Simulation summary

According to HSE06, NbSn3S5Se3 [Cm] has a density of electronic states g(E) within roughly 0.4 eV on either side of the Fermi level of 0.244 states/eV per atom.
According to PBEsol, FrCrF₆ [R3̄m] (non-spin-polarized) (remark: doubtful: the average over energy may be far from the value at the Fermi level itself, and can even change the other way) has a density of electronic states g(E) within roughly 0.4 eV on either side of the Fermi level of 1.030 states/eV per atom.
At the PBEsol level, PtNiAl₂ [Pm3̄m] shows a density of electronic states g(E) within roughly 0.4 eV on either side of the Fermi level of 0.419 states/eV per atom and a largest normal-mode wavenumber at the simulation cell's Brillouin-zone center of 372.3 1/cm.
At the PBEsol level, NaRhAs [P2₁3] shows a density of electronic states g(E) within roughly 0.4 eV on either side of the Fermi level of 0.596 states/eV per atom.
At the LAK level, WSb₂ [Pa3̄] shows a density of electronic states g(E) within roughly 0.4 eV on either side of the Fermi level of 1.316 states/eV per atom and a structural energy difference relative to the Pnnm form of 433.3 meV/atom.
According to rSCAN, TiMo₂Si₃C₆ [P3m1] has a density of electronic states g(E) within roughly 0.4 eV on either side of the Fermi level of 0.311 states/eV per atom.
At the r2SCAN level, La438 [I4/mmm] (pressure: 8 GPa) shows a density of electronic states g(E) within roughly 0.4 eV on either side of the Fermi level of 0.208 states/eV per atom.
According to rev-vdW-DF2, NbPt4S6Se4 [P3m1] (+2.4% uniaxial strain along [11-20]) has a density of electronic states g(E) within roughly 0.4 eV on either side of the Fermi level of 0.287 states/eV per atom, a strain energy of 4.438 meV/atom and a σ (uniaxial, tension positive) of 3.052 GPa.
At the r2SCAN level, C₁₄H₁₂N₂Se₄ [P1̄] shows a density of electronic states g(E) within roughly 0.4 eV on either side of the Fermi level of 0.091 states/eV per atom.
According to SG4, Zr3RuZn2 [I4/mmm] (I4/mmm order with 56% unlike pairs) has a density of electronic states g(E) within roughly 0.4 eV on either side of the Fermi level of 0.548 states/eV per atom.
According to AM05+U, WNbO₄ [I4₁md] (constrained to the WVO₄ lattice) has a density of electronic states g(E) within roughly 0.4 eV on either side of the Fermi level of 0.294 states/eV per atom.
According to MS-PBEl, γ-Ti3O5 [C2/c] (+4.5% shear strain between [010] and [100]) (remark: doubtful: the average over energy may be far from the value at the Fermi level itself, and can even change the other way) has a density of electronic states g(E) within roughly 0.4 eV on either side of the Fermi level of 0.633 states/eV per atom.
At the rev-vdW-DF2 level, niobium disulphide [P6̄m2] shows a density of electronic states g(E) within roughly 0.4 eV on either side of the Fermi level of 0.710 states/eV per atom.
According to GAM, Hf₅Al₃ [I4/mcm] has a density of electronic states g(E) within roughly 0.4 eV on either side of the Fermi level of 0.993 states/eV per atom.
At the rSCAN level, Si₂CGe [Cmm2] shows a density of electronic states g(E) within roughly 0.4 eV on either side of the Fermi level of 0.043 states/eV per atom.
According to r2SCAN, Sc₂Pd₄ZnIn [C2] has a density of electronic states g(E) within roughly 0.4 eV on either side of the Fermi level of 0.518 states/eV per atom and a total energy with respect to the R3̄m-ordered phase of -1.549 meV/atom.
At the r2SCAN level, Nb₃VAs₄Te₄ [C2] (pressure: 4 GPa) shows a density of electronic states g(E) within roughly 0.4 eV on either side of the Fermi level of 0.475 states/eV per atom, a spin polarisation of the electronic states near the Fermi level of 28.49 % and a maximum local spin moment of 1.937 μ_B.
According to vdW-DF, In₇GaN₅Sb₃ [R3m] has a density of electronic states g(E) within roughly 0.4 eV on either side of the Fermi level of 0.221 states/eV per atom.
According to EV93, Mn₁₂Si₅ [R32] has a density of electronic states g(E) within roughly 0.4 eV on either side of the Fermi level of 0.972 states/eV per atom, a spin polarisation of the electronic states near the Fermi level of -6.35 % and a maximum local spin moment of 2.828 μ_B.
According to LDA, NbB12 [Fm-3m] has a density of electronic states g(E) within roughly 0.4 eV on either side of the Fermi level of 0.148 states/eV per atom.
According to r2SCAN-L, Cr₄ZrSe₈ [P3̄m1] (FM spin arrangement) has a density of electronic states g(E) within roughly 0.4 eV on either side of the Fermi level of 0.345 states/eV per atom, a spin polarisation of the electronic states near the Fermi level of 57.13 % and a maximum local spin moment of 2.883 μ_B.
At the PBEsol level, ZrPtNi₃Pd [R3m] shows a density of electronic states g(E) within roughly 0.4 eV on either side of the Fermi level of 1.060 states/eV per atom.
At the MS-B86bl level, Hf₃V₂Se₉Te [P3m1] shows a density of electronic states g(E) within roughly 0.4 eV on either side of the Fermi level of 0.318 states/eV per atom, a spin polarisation of the electronic states near the Fermi level of 62.85 % and a maximum local spin moment of 1.480 μ_B.
At the TM level, Hf₃Ta₂RuN₆ [P3m1] shows a density of electronic states g(E) within roughly 0.4 eV on either side of the Fermi level of 0.317 states/eV per atom.
At the PBEsol+D3(BJ)-ATM level, UMo₆S₈ [R3̄] (biaxial ε∥ = +2%, (101̄0) plane) shows a density of electronic states g(E) within roughly 0.4 eV on either side of the Fermi level of 0.550 states/eV per atom and a spin polarisation of the electronic states near the Fermi level of 71.92 %.
According to PBEsol, MnCu₂Zn [P4/mmm] (biaxial ε∥ = -1%, (001) plane) has a density of electronic states g(E) within roughly 0.4 eV on either side of the Fermi level of 0.649 states/eV per atom, a maximum local spin moment of 3.108 μ_B, a strain energy of 0.515 meV/atom and a direction-averaged in-plane stress σip (positive for tension) of -0.445 GPa.
According to MS-PBEl, MnRu₂Ga [R3̄m] has a density of electronic states g(E) within roughly 0.4 eV on either side of the Fermi level of 0.446 states/eV per atom and a maximum local spin moment of 2.677 μ_B.
According to TM, Mn₅Ni₆Al [Immm] has a density of electronic states g(E) within roughly 0.4 eV on either side of the Fermi level of 0.665 states/eV per atom, a spin polarisation of the electronic states near the Fermi level of -38.75 % and a maximum local spin moment of 3.531 μ_B.
According to r2SCAN, BaTiRuO₆ [P3̄1m] (pressure: 3 GPa) has a density of electronic states g(E) within roughly 0.4 eV on either side of the Fermi level of 0.722 states/eV per atom.
At the PBEsol+SOC level, CrGeO4 [P-421m] shows a density of electronic states g(E) within roughly 0.4 eV on either side of the Fermi level of 0.210 states/eV per atom, a maximum local spin moment of 2.015 μ_B and a maximum on-site orbital magnetic moment (absolute value) of 0.030 μ_B.
According to r2SCAN, SrCuTeO₆ [P312] has a density of electronic states g(E) within roughly 0.4 eV on either side of the Fermi level of 0.291 states/eV per atom, a spin polarisation of the electronic states near the Fermi level of 89.60 % and a maximum local spin moment of 0.495 μ_B.
Experiment gives UGa3 (Cu3Au type, Pm-3m) an ordered moment of 0.72 μB (for U, 4.2 K, neutron diffraction). According to HSE06, UGa₃ [P4/mmm] (remark: not the ground state) has a density of electronic states g(E) within roughly 0.4 eV on either side of the Fermi level of 0.362 states/eV per atom and a maximum local spin moment of 2.368 μ_B.